the reaction Al(CH3)2ClI* + Cu* → Al(CH3)ClI* + Cu(CH3)* on Al/Cu-terminated η2-CuAl(001) (axes b < c < a); harmonic transition-state theory on r2SCAN+rVV10//rev-vdW-DF2 (remark: the same calculation in rev-vdW-DF2 missed its lab check on barriers); log10 k_fwd (s⁻¹ per site, unit coverages) at 200 °C: 2.2; log10 k_fwd (s⁻¹ per site, unit coverages) at 300 °C: 4.0; log10 k_fwd (s⁻¹ per site, unit coverages) at 400 °C: 5.2; log10 of the site-normalized backward rate constant in s⁻¹ at unit coverages, 300 °C: -3.5
perovskite SrZrO3 with 1 Mg for Zr and 2 La for Sr in 8 formula units, lowest arrangement found, stress-free, space group P1; r2SCAN+rVV10 (remark: not checked against measurements); average Mg–ligand bond length: 2.104 angstrom; d_min of Mg bonds: 2.084 angstrom; ECoN(Mg): 6; greatest distance of any Mg atom from its ideal site: 0.02 angstrom; greatest distance of any O atom from its ideal site: 0.58 angstrom
MgF2(110), reaction Mg* + 2 F* + Hacnac(g) → Mg vacancy + MgF(acnac)(g) + HF(g) (acnac = 4-iminopent-2-en-2-olate) at a top Mg atom (originally bonded to 5 F), cell area 1.58 nm²; RPBE//r2SCAN+rVV10 (remark: r2SCAN+rVV10 missed its lab check on which materials etch); overall energy of reaction per atom etched: 3.91 eV
amorphous SiO2 surface bearing 1.4 free OH groups per square nanometer, etch step (*O)2SiF2 + HF(g) + H2O(g) → (*O)SiF3 + *OH + H2O(g) (HF breaking the Si-O back bond, with H2O as the proton's relay; once the site has reacted with 1 HF), Si center, neighbors before reaction F (1.58 Å), F (1.58 Å), O (1.59 Å) and O (1.60 Å), scission of the 1.60 Å bond, 1.45 nm² cell; r2SCAN+rVV10 (remark: one patch of a glass that a learned potential made; one site of one small amorphous model; the surface is metastable, as it has a lower form); calculated thin-slab energy gap before the reaction step, taking surface states into account: 5.88 eV; calculated HOMO–LUMO gap of the thin slab after the step (including surface states, any gaseous product removed): 5.97 eV
pristine W(110), surface W atom (bonded to H and 10 W; level with the adsorbate-free surface's top heavy atom) beside intact adsorbed SiMe3(NEt2), at a coverage of 0.88/nm²; r2SCAN on r2SCAN+rVV10 geometries; ground-state q_Bader(W): 0.00 e; QTAIM charge of W in the presence of the core hole, including the hole's charge: -0.58 e
cubic calcium fluoride, nearest-neighbor V_Ca–F_i pair, lowest-energy configuration for each charge state; r²SCAN (remark: the supercell may bias an open shell's anisotropy; not checked against measurements); lowest of the three principal elastic dipole components, charge -2, Fermi level pinned to the VBM (positive = lattice dilation): 8.7 eV; second-largest principal value of the elastic dipole tensor Pij at q = -2 with the Fermi level at the valence band edge (positive sign for expansion): 12.9 eV; largest principal value of the elastic dipole tensor in charge state -2 with the Fermi level at the VBM (positive for lattice expansion): 12.9 eV
monoclinic hafnium oxide (space group P21/c), nearest-neighbor Al_Hf–V_O pair, O site type: 3 × Hf at mean 2.08 Å, spin polarization 0 μB at q = +1 and 1 μB at q = 0; r²SCAN (remark: such energies were too low in their lab check); vertical photoionization energy for electron emission from charge state 0: 2.24 eV
CH2OH* → CHOH* + H* on Rh(100); rev-vdW-DF2; stretched C-H bond length in the TS geometry (bond breaking): 1.47 angstrom; magnitude of the TS imaginary frequency with the slab atoms held fixed: 618 cm^-1; transition-state net Bader charge of the adsorbate: -0.08 e; zero-point vibrational energy correction to the forward reaction barrier: -0.16 eV
a 2-atom Pd cluster on Mo(110), with half a layer of O in threefold hollows (2×1), lowest form found, including any reaction with the surface; r2SCAN+rVV10 (remark: may include a change of the surface itself; it reacts with the surface, and a lower structure may well be missing); smallest Pd-Pd separation within the cluster: 2.94 angstrom; min. distance to a surface molybdenum atom: 2.49 angstrom; qB(cluster): -0.81 e; cluster net spin magnetic moment from Hirshfeld analysis: 0.0 μ_B; adhesion energy of the cluster to the support, without cluster relaxation energy (positive = attractive): 7.33 eV
Co_i in amorphous Al3O3N, EF = Eg/2 above the VBM; HSE06 on r2SCAN geometries (remark: not checked against measurements; a learned potential made the glass); ground-state charge state: 1 e
HCOO adsorbed on Ru(0001) precovered with 1.9 chd per nm², 1.59 nm² cell, chd: 1,3-cyclohexadiene; rev-vdW-DF2 (remark: this method missed its lab check on clean surfaces; the clean surface's cell may differ in width); weakening of adsorption relative to the clean surface (positive if weaker): -0.09 eV
indium gallium oxide (amorphous, 1 In per 1 Ga), In atom (bonded to 5 O; 3.61 Å from the defect) at interstitial H (charge -1; as H on metal; nearest metals Ga at 1.7 Å, In at 1.8 Å, Ga at 2.7 Å, In at 3.1 Å and Ga at 3.3 Å); r²SCAN (remark: such values missed their lab check, which had only other elements; a learned potential made the glass; usually not the lowest form at this charge; includes a lasting rearrangement of the glass); indium-115 quadrupolar coupling C_Q: -237 MHz; EFG asymmetry parameter η: 0.75
interface-adjacent O vacancy for o-Hf0.5Zr0.5O2(100) on a-SiO2, 1.8 Å from interface 1, on the orthorhombic Hf0.5Zr0.5O2 side; r²SCAN (remark: one site in one model; one charge is only metastable; the defect moves or rebonds away from this site; the same calculation in HSE06 missed its lab check); ε(+2/+1) − E_VBM (orthorhombic Hf0.5Zr0.5O2): 5.08 eV
indium zinc oxide (amorphous, 1 In per 2 Zn), Zn atom (bonded to 3 O; to 4 O without the defect; 2.47 Å from the defect) at an O vacancy (charge +2; the missing O was bonded to 1 In and 3 Zn; nearest metals Zn at 1.8 Å, In at 2.5 Å, Zn at 2.5 Å, Zn at 2.6 Å and In at 3.3 Å); r²SCAN (remark: such values missed their lab check; a learned potential made the glass; includes a lasting rearrangement of the glass); C_Q (e²qQ/h) of ⁶⁷Zn: 51.6 MHz; EFG asymmetry parameter η: 0.52
AlN(10-10) with coadsorbed NH2 and H, one on each first-layer Al and N atom, respectively, C atom (in C3H10AlN2O; bonded to 3 H and C; one of 2 alike) of the adsorbed product of the step N-AlMe(OiPr)* + N2H4 → N-Al(OiPr)(NHNH2)* + CH4 (earlier: AlMe2(OiPr) monomer binds at N-H and loses Me as CH4), at a coverage of 1.08/nm²; r2SCAN on r2SCAN+rVV10 geometries (remark: the product may have lower forms); ground-state q_Bader(C): -0.01 e; QTAIM charge of C in the presence of the core hole, including the hole's charge: -1.11 e; number of electrons gained by the adsorbate on core-hole formation from Bader analysis, which overestimates the charge transfer: 0.09; peak-to-peak variation of the initial-state carbon 1s shift among like atoms: 0.07 eV
PH3 adsorbed on GaN(10-10) carrying a single OH on every top-layer Ga and a single H on every top-layer N, molecular adsorption, coverage 1.01 nm⁻²; RPBE-D3//r2SCAN+rVV10 (remark: not checked against measurements); adsorption energy (negative if bound): -0.30 eV